DFT results

the gas-phase dissociative ionization e⁻ + RuCp(SiH3)(CO)2 → Ru(SiH3)(CO)2⁺ (rearranged) + Cp + 2 e⁻; r2SCAN-D4//ωB97X-D3(BJ) (remark: not checked against measurements); thermochemical threshold energy at 0 K: 11.64 eV
ionizing electron–SiF(NH2) collision in the gas phase that yields the SiF cation, a neutral NH2 fragment and 2 free electrons; ωB97M-V//ωB97X-D3(BJ) (remark: not checked against measurements); thermochemical threshold energy at 0 K: 11.86 eV
gas-phase dissociative ionization e⁻ + HfCl3(OiPr) → HfCl3⁺ + OiPr + 2 e⁻; ωB97M-V//ωB97X-D3(BJ) (remark: not checked against measurements); thermochemical threshold energy at 0 K: 13.24 eV
dissociative ionization of gas-phase ReF4 by electron impact to give ReF3⁺ + F + 2e⁻; CCSD(T)//ωB97X-D3(BJ) (remark: not checked against measurements); thermochemical threshold energy at 0 K: 13.56 eV
gas-phase dissociative electron attachment e⁻ + SnMe(CF3) → Sn(CF3)⁻ + CH3; CCSD(T)//ωB97X-D3(BJ) (remark: not checked against measurements); thermochemical threshold energy at 0 K: 0.70 eV
the gas-phase dissociative electron attachment e⁻ + HCHO → CH2 + O⁻; ωB97M-V//ωB97X-D3(BJ) (remark: not checked against measurements); thermochemical threshold energy at 0 K: 6.23 eV
gas-phase dissociative electron attachment e⁻ + BH2(OiPr) → BH(OiPr) + H⁻; CCSD(T)//ωB97X-D3(BJ) (remark: not checked against measurements); thermochemical threshold energy at 0 K: 3.70 eV
CoH2 + Cl⁻ channel of DEA to gaseous CoH2Cl; ωB97M-V//ωB97X-D3(BJ) (remark: not checked against measurements; unsure, as CCSD(T) disagrees; a ground state's spin is unsure; a species has a lower, rearranged form); thermochemical threshold energy at 0 K: -1.31 eV